[r²SCAN] PdNi3GeSi (P3m1): formation energy per atom = -0.36 eV per atom
[rVV10] AsSeCl (C2/m): reciprocal of the direction-averaged inverse hole effective mass = 0.669 m₀, Hill shear modulus = 11.66 GPa, VRH Young's modulus = 30.75 GPa, Poisson's ratio (Voigt–Reuss–Hill average) = 0.318
[HISS] Na3Ba3As2Bi, (10-10) film, about 7 Å thick (on the ordered crystal's own axes): theoretical E_g = 0.66 eV
[GGA-PBEsol] Ir3Rh (I4/mmm), (100) surface, 9.5 Å film: WF = 5.55 eV
[r²SCAN] intermetallic Fe4Co5Al3 (Imm2): net magnetization = 1.38 μ_B/atom
[r²SCAN] Mg14NiSn (P-6m2), neutral Ni-on-Mg antisite (next to 10 Mg, 1 Ni and 1 Sn), 32-atom cell: density of states within about 0.4 eV of the Fermi energy = 0.361 states/eV per atom
[r²SCAN] intermetallic MnNi5 (Cmmm), (010)-oriented surface, 15.7 Å thick film: density of states within about 0.2 eV of the Fermi energy = 0.757 states/eV per atom, spin polarization near the Fermi level = -65.43 %, largest atomic spin magnetic moment = 3.606 μB
[SevenNet-l3i5 (machine-learned potential)] barium arsenide (Ba5As2) (C2/c): Hill shear modulus = 10.11 GPa, VRH Young's modulus = 24.78 GPa, Poisson's ratio (Voigt–Reuss–Hill average) = 0.226